First-principles data

According to HSE06@PBE, a sheet of SeTeW (-2.4% biaxial strain in its plane) has a calculated minimum direct band gap of 1.778 eV. At the HSE06 level, AlLuN4Sc2 (space group #139) (at 6 GPa) shows a calculated minimum direct band gap of 1.238 eV. According to PBE, 4H-carborundum (started as P63mc (form 2)) has a calculated minimum direct band gap of 3.340 eV. Experiment gives SiC (3C, F-43m) a smallest direct gap of 6.0 eV (298 K). At the r²SCAN level, GeO6PbTi2 (space group #123) shows a calculated minimum direct band gap of 2.219 eV.